DFT results

## C$_2$H$_4$S$_2$ (space group Pna2$_1$)
vdW-DF results
mean atomic volume: 15 Å³ per atom

## V3Mn2ReCo3Pt3 (space group P-1), -1.5% biaxial strain in the (100) plane
PET-OMat-S (machine-learned potential) results
mean atomic volume: 13 Å³ per atom

## TaV$_2$Ge$_2$ (space group P4/mbm), +1% uniaxial strain along [100]
DFT (PBEsol) results
mean atomic volume: 15 Å³ per atom

## BaGd$_2$S$_3$ (space group C2/m)
DFT (PBEsol) results
mean atomic volume: 24 Å³ per atom

## Mg4CdHgS6 (space group P2/m)
MACE-MPA-0 (machine-learned potential) results
mean atomic volume: 19 Å³ per atom

## In$_3$Ga$_4$AlAs$_8$ (space group Pm), -1% biaxial strain in the (010) plane
DFT (r2SCAN) results
mean atomic volume: 25 Å³ per atom

## Ga$_3$BN$_2$Sb$_2$ (space group Pm)
r2SCAN+D3(BJ) results
mean atomic volume: 17 Å³ per atom

## ScTi$_2$NbO$_7$ (space group Cmcm)
DFT (r2SCAN) results
mean atomic volume: 10 Å³ per atom